| Formula | System | Theory | Remark | Core-level Ru 3d5/2 binding energy (from the Fermi level, calibrated to one measured line) [eV] | Core-level Ru 3d5/2 binding-energy shift (relative to the substrate's own line) [eV] |
|---|---|---|---|---|---|
| adsorbate-free Ru(0001) | surface Ru atom (bonded to H and 9 Ru, and to C of the adsorbate; level with the adsorbate-free surface's top heavy atom; one of 4 alike) beside the adsorbed product of the step ZnEt* → Zn* + Et* (earlier: ZnEt2 dissociates at its bond to Et), coverage 0.99 per nm² | PBEsol ΔSCF on r2SCAN+rVV10 geometries | its lab check passed, but had no case like this; the product may have lower forms | 279.81 | -0.18 |